DFT results

At the DFT (r2SCAN) level, InO3Sc(0001) surface [R-3] (In termination above 3 O, from the bulk band edges) shows an EA of 2.5 eV.

According to DFT (r2SCAN), the (0001) surface of LaTa7O19 [P-6c2] (ending in half a plane of O over O, from the bulk band edges) has an EA of 5.6 eV.

According to DFT (r2SCAN), H3KNO3P(0 1 0) surface [P2_1/c] (3 O termination above PH3, from the bulk band edges) has an EA of 1.5 eV.

According to hybrid DFT (HSE06), the (010) surface of CaAgPO4 [Cmcm] (ending in half a plane of O over Ag, from the bulk band edges) has an EA of 3.6 eV.